DFT results

compound; system; theory; remark; defect segregation energy with respect to bulk NiAl (negative = bound) [eV]
diffusion of the interstitial H along the coincidence interface of NiAl(110) with Si-terminated 3C-SiC(111); surface cell ratio 10:14, misorientation 10.9°, ε1 = 1.4% and ε2 = -0.6% in SiC; PBEsol; "the same calculation in r2SCAN missed its lab check; an idealized interface"; -0.59
diffusion of the substitutional Nb–V_Ni complex along the [1-10]-axis Σ3 (111) symmetric tilt grain boundary of NiAl (CsCl type); -; r2SCAN; "not checked against measurements; the defect's lowest form includes an antisite, and might come apart"; -1.47